| Formula | Space group | Case | Method | Remark | Magnetic moment [μB per atom] |
|---|---|---|---|---|---|
| lutetium iron carbide (LuFeC₂) | P4/nmm | - | AM05 | doubtful: the result may owe much to the strain of another method's geometry | 0.4 |
| intermetallic Ni₃In | Pm-3m | spins alternating (111) planes | r2SCAN | - | 0.0 |
| intermetallic NbCo₄Ti₅ | P4/mmm | - | PBEsol | doubtful | 0.1 |
| cobalt palladium germanide (Co₃Pd₂Ge₃) | P3m1 | - | PBEsol | - | 0.3 |